Calculated properties

[rev-vdW-DF2] α-cristobalite SiO2(101) surface with 4.9 single silanol groups per nm², band of the scissor of NH2 bonded to Hf (one mode per cell) at the reacting site after the step O-HfI3* + NH3 → O-HfI2(NH2)* + HI (earlier: HfI4 binds at O-H and loses I as HI), 1.6 nm² cell (remark: such values missed their lab check in r2SCAN+rVV10; the product may have lower forms): harmonic vibrational frequency = 1487 cm⁻¹
[r²SCAN+rVV10] amorphous HfAl2O5, one Kr atom, at one cell's bottleneck, in a ring of 4 Al, 2 Hf and 6 O atoms, centred 1.54 Å from the nearest atom of the undisturbed glass, closest contact Kr to O 2.54 Å (remark: not checked against measurements; a learned potential made the glass; bonds of the glass change; a lower path may be missing): permeation barrier (highest point on the lowest-barrier path through the glass, relative to the free gas) = 5.72 eV, diffusion barrier (highest point on the lowest-barrier path through the glass, relative to the lowest-energy site) = 4.31 eV, ZPVE contribution to the permeation energy barrier = 0.03 eV
[HSE06 on r²SCAN geometries] Ta5N6 (#193), migration of the Si interstitial (remark: not checked against measurements; a lower path may be missing; may be a little too low, as the path may rely on the cell's periodic images; a hybrid on so coarse a k-mesh is unreliable in a metal): migration barrier within the (001) plane = 2.92 eV
[r²SCAN+rVV10] Ni adatom on Rh(100): d(ad–Rh), shortest, most stable site = 2.45 angstrom, h_ad at the global-minimum site (zero at the clean surface's outermost atom) = 1.56 angstrom, Bader charge at the most stable site = 0.23 e, Hirshfeld spin moment (absolute value) of the adsorbed atom at its global-minimum adsorption site = 1.18 μ_B
[RPBE//rev-vdW-DF2] CH3 adsorbed on Al-terminated RuAl(100) precovered with 2.5 Me-amd per nm², 1.61 nm² cell, Me-amd: N,N'-dimethylacetamidinate (remark: the same calculation in rev-vdW-DF2 missed its lab check on clean surfaces): E_ad (negative = bound) = -1.71 eV
[r²SCAN on HSE06 geometries] bixbyite In2O3 (#206), pair made of substitutional Al on the In site and substitutional N on the O site, charge +2, spin 1/2, on the In site with 6 O at a mean 2.19 Å, about C1 symmetry, nucleus: In with 6 O at 2.13 to 2.36 Å, 3.34 Å from the atom with the most spin: NQCC of ¹¹⁵In = 186 MHz, ∫(ρ↑ − ρ↓) dV over the atom's Voronoi cell = 0.011 electrons
[PBEsol on HSE06 geometries] m-HfO2, pair made of substitutional Zr on the Hf site and substitutional Zr on the Hf site, charge -1, spin 1/2, about C1 symmetry, nucleus: Zr with 7 O at 2.10 to 2.27 Å, part of the defect, 3.29 Å from the atom with the most spin (remark: hardly checked against measurements for such a metal; the orbital term is left out, and may be large; the isotropic part lacks core polarization): b(⁹¹Zr) (axial hf coupling, A∥ = a + 2b) = -8.98 MHz
[ωB97X-D3(BJ)] product complex of the gas-phase silylation Cu(hfac)(cod) + SiH4 → Cu(SiH3)(cod) + Hhfac, singlet; Hhfac: hexafluoroacetylacetone (enol), cod: 1,5-cyclooctadiene, hfac: hexafluoroacetylacetonate: entropy change from the isolated reactants at 298 K and 1 bar = -159.2 J/(mol K), carbon–silicon interatomic distance for the additional bond joining the reactants = 3.12 angstrom, Mayer bond order for the additional inter-reactant C-Si bond = 0.16, net charge of the first reactant fragment from Hirshfeld population analysis = 0.13 e
[r²SCAN+rVV10//rev-vdW-DF2] the reaction Zn(Me-amd)(C2H5)* → Zn(C2H5)* + Me-amd* on Ni(111), Me-amd: N,N'-dimethylacetamidinate (remark: the same calculation in rev-vdW-DF2 missed its lab check; no saddle was found on the path): activation energy along the proposed path, from the adsorbed reactant = 0.01 eV, highest energy on the proposed pathway, relative to the vapour-phase reactant = -2.88 eV
[PBEsol on r²SCAN geometries] Si(111) with an on-top H monolayer (one per top Si) in which I replaces H at an areal density of 0.9 nm⁻², recoil ejection of SiI from the surface, kick along the outward normal to the group SiI as a whole, which has 3 Si-Si bonds to the surface and whose Si lies 2.49 Å below the highest atom, 1.15 nm² cell at 0 K (remark: the same calculation in r2SCAN missed its lab check on differences between elements' cohesive energies): ΔE for removal of neutral SiI to infinity (all atoms frozen) = 6.18 eV
[r²SCAN+rVV10] a 6-atom Mg cluster on Ru(0001), with a full layer of H in fcc hollows, lowest heaped or upright form: minimum Mg-Mg interatomic distance in the cluster = 2.97 angstrom, shortest bond length to surface H = 1.98 angstrom, Hirshfeld net spin population N↑ − N↓ of the cluster = 0.0 μ_B, binding energy of the cluster to the surface, relative to the free cluster in the same frozen geometry (positive if bound) = 8.71 eV
[PBE0-D3(BJ) on r²SCAN+rVV10 geometries] a-ZrSiO4, reaction Si-O + NH3 → Si-NH2 + H-O of one molecule with one Si-O bond, at one 1.64 Å bond picked as typical, with the attacked Si bonded to 4 O, and the leaving O to 1 Si and 2 Zr at angles of 113° and 132° to the bond (remark: not checked against measurements; a learned potential made the glass; other bonds change too; the search is unsure in glasses with a metal): pre-reaction complex (PRC) formation energy from the free gas molecule and the empty glass host = -1.23 eV
[PBEsol ΔSCF on r²SCAN+rVV10 geometries] (0001) face of wurtzite-structure ZnO after hydroxylation, carrying 5.6 OH bridges per nm², C atom (bonded to H and 2 C; one of 4 alike) of intact adsorbed HfCp(NMe2)3, coverage 0.92 per nm² (remark: its lab check passed, but had no case like this; the slab has an unscreened polarization field; partly dissociated, with a bond stretched by over 18%; the slab's own field lowers the top's lines by roughly 0.2 eV against the substrate's; a bond of the surface opens): C 1s core ionization energy (relative to the vacuum level of the surface with no adsorbate, calibrated using one experimental peak) = 286.43 eV
[PBEsol ΔSCF on r²SCAN geometries] 4H-SiC (P63mc), Ga on Si's site next to O on C's site, 4H polytype, charge -1, on the C site with 4 Si at 1.89 Å and the Si site with 4 C at 1.89 to 1.90 Å, atom: Ga with 3 C at 1.98 to 2.08 Å and 1 O at 2.25 Å, part of the defect (remark: such values missed their lab check, which had only other elements): Ga 2p core-level binding energy shift relative to substitutional Ga on the Si site in charge state -1 = 0.12 eV
[BEEF-vdW on rev-vdW-DF2 geometries] bare (111)-oriented silver surface, ordered monolayer of the carboxylic acid C13H23F3O2 (R-COOH → RCOO* + ½ H2, R = 12,12,12-trifluorododecyl), 3.47 molecules per nm², 1 per cell (remark: this kind of calculation missed its lab check; such changes were mostly too negative): coating-induced work function change = 0.63 eV
[rev-vdW-DF2] the reaction MoO2(acac)2* → MoO(acac)2* + O* on Mo(110) precovered with 4.6 NH per nm², 1.75 nm² cell, acac: acetylacetonate (remark: this method missed its lab check on clean surfaces' barriers; the barrier may be too high, as the path starts above the reactants' lowest state; the layer rearranges into a higher form than its reference, and a lower one may exist; it binds differently on the clean surface): change in transition-state energy from the clean surface, with both energies relative to the gas = 0.89 eV